DFT results

a free-standing (001) film of 6 cation layers cut from tetragonal (P42/nmc) ZrO2, indexed on a 3.6 × 3.6 × 5.2 Å cell, with 1 × (O replaced by NH) on each face per 26 Å² cell | r2SCAN+rVV10 (remark: not checked against measurements; the bare film is only metastable) | ΔE per O → NH substitution vs. the bare slab (NH3 in, H2O out, negative if favorable) 1.080 eV